Simulation summary

compound; space group; case; functional; remark; result
the gas-phase ion-pair formation e⁻ + Co(CO)(NO) → Co(CO)⁺ + NO⁻ + e⁻; -; -; r²SCAN-D4//ωB97X-D3(BJ); not checked against measurements; thermodynamic threshold energy at 0 K 9.58 eV
gallium-doped 3C-SiC (F-43m) with [Ga_Si] = 4.5×10²⁰ cm⁻³ (0.926% of that sublattice); -; periodic array of neutral dopants, at the undoped r2SCAN lattice, no spin-orbit coupling; r²SCAN; not checked against measurements; "ΔE on doping of the lowest split VBM level -0.210 eV; lowest-sublevel spectral weight of the split valence band edge Ev 15 %; dopant-induced energy shift of the second-lowest-lying state split from the valence-band edge 0.070 eV; spectral weight of the second-lowest VBM-derived level 84 %"
N2 adsorbed on Si-terminated IrSi(011) (axes b < a < c); -; -; detailed balance with unit sticking on r²SCAN+rVV10//rev-vdW-DF2; the same calculation in rev-vdW-DF2 missed its lab check on binding energies; "log10(k_des/s⁻¹) at 200 °C 11.8; log10(k_des/s⁻¹) at 300 °C 12.0; log10(k_des/s⁻¹) at 400 °C 12.0"
monoclinic HfO2; -; Ti_{i} center, net spin 1 μB at charge +3 and 0 μB at charge +2; HISS; "the spin is unsure; a lower electronic state was found; the host also self-traps holes; such values missed their lab check"; emission FWHM at 0 K for hole capture in charge state +2 0.49 eV
ionization of [Pd(NH3)2(H2O)2]²⁺ in water to H⁺ and the conjugate base [Pd(NH3)2(OH)(H2O)]⁺; -; -; PBE0-D3(BJ)/SMD//B3LYP-D4 with no outer waters and a literature proton hydration energy; "the same calculation in ωB97M-V/SMD missed its lab check; the method's mean absolute error on like measurements is 4.1 log units"; −log Ka at 25 °C 5.0
beta-Ga2O3; C2/m, No. 12; Cr_{Ga} center, charge +1, spin 1, on the Ga site with 6 O at a mean 2.00 Å, about Cs symmetry, nucleus: O with 1 Cr at 1.85 Å and 2 Ga at 1.89 Å, 1.85 Å from the atom with the most spin; r²SCAN on HSE06 geometries; -; "¹⁷O quadrupole coupling constant 3.55 MHz; atomic spin population (Voronoi partitioning) -0.054 electrons"
an isolated pair of neutral V and Kr atoms; -; lowest electronic state found, the interaction energy over the bare nuclei's repulsion; scalar-relativistic r²SCAN; not checked against measurements; "Coulomb screening factor for atoms 0.6 Å apart 0.0404; Coulomb screening factor for atoms 0.7 Å apart 0.0289; Coulomb screening factor for atoms 0.8 Å apart 0.0208"
pristine C54 TiSi2(001); -; O atom (bonded to C, and to Ti of the surface) of intact adsorbed CoCp(CO)2, coverage 0.64 per nm²; r²SCAN ΔSCF on r²SCAN+rVV10 geometries; "its lab check passed, but had no case like this; the thin slab distorts; the surface is metastable, as it has a lower form; at best metastable, as a reacted form is lower; a bond of the surface opens"; O 1s binding energy (referenced to the Fermi level, calibrated to one measured line) 531.58 eV
one Bi atom on free-standing monolayer h-BN with a four-atom hole (one B and its three neighbours); -; at the transition state for passing through; r²SCAN+rVV10; -; "normal distance to the central plane of the 2D layer 0.07 Å; QB(Bi) -0.05 e; Hirshfeld atomic spin moment, Bi 0.07 Bohr magnetons; M_tot 1 Bohr magnetons; nearest-neighbor Bi–B distance 2.29 Å; deformation energy of the sheet 4.99 eV"
unsupported 8-cation-layer (110) slab cleaved from ferroelectric o-ZrO2 (Pca21); -; polar axis c, 1×2 cell, bare; r²SCAN+rVV10; not checked against measurements; "surface formation energy (mean of both faces) 1.89 J/m²; energy above the bulk monoclinic (P21/c) polymorph 581.2 meV per cation; E(parent bulk) − E(monoclinic P21/c bulk) 34.8 meV per cation; magnitude of the vacuum potential step across the slab 0.00 eV"
antipolar orthorhombic (Pbca) ZrO2 with Y on 6.25% of the cation sites and compensating vacancies on 1.56% of the O sites; -; clamped to the polar phase's (111) plane at -1% biaxial strain, in its own lowest orientation, one quasi-random Zr30Y2O63 cell; r²SCAN+rVV10; -; "Bader charge of Y (average) 2.23 e; Bader charge of Zr (average) 2.69 e; Bader charge of O (average) -1.35 e"
Ir(111), with a quarter layer of O in fcc hollows (2×2); -; "N atom (bonded to 2 C and Si; one of 2 alike) of intact adsorbed SiMe2(NMe2)2, coverage 0.98 per nm²"; r²SCAN+rVV10; -; "distance from N to its nearest bonded C neighbour 1.40 Å; N-C bond length (max) 1.46 Å; N-Si bond distance 1.75 Å; height above the topmost non-hydrogen atom of the adsorbate-free surface 2.5 Å"
the gas-phase dissociation Mo(CO)2(CNMe)⁺ → Mo(CO)(CNMe) + CO⁺; -; CNMe: methyl isocyanide; ωB97M-V//ωB97X-D3(BJ); "not checked against measurements; unsure, as CCSD(T) disagrees; a ground state's spin is unsure"; 0 K dissociation energy 9.98 eV
bond-breaking step H2O* → OH* + hydrogen adatom on molybdenum (110) with a preadsorbed CH2CHCH2 density of 2.7 nm⁻²; -; 1.12 nm² cell; RPBE//rev-vdW-DF2; any barrier to entering the layer is left out; transition-state energy referenced to the vapour-phase reactant 0.31 eV
amorphous In2O3 (a-In2O3); -; O atom (bonded to 3 In at 2.03 to 2.22 Å), defect-free, quenched sample 1; HSE06 on r²SCAN geometries; "such values missed their lab check; a learned potential made the glass"; oxygen-17 quadrupolar coupling C_Q 2.57 MHz
Si(nPr)(OMe)3 adsorbed on bare Co(0001); -; coverage 0.68 per nm², intact; r²SCAN+rVV10; -; "surface preparation energy (distortion to the adsorption geometry) 0.14 eV; E_def(adsorbate) 0.17 eV; interaction energy of adsorbate and substrate frozen in their adsorbed geometries -1.81 eV; nonlocal correlation contribution to the adsorption energy (dispersion) -0.80 eV"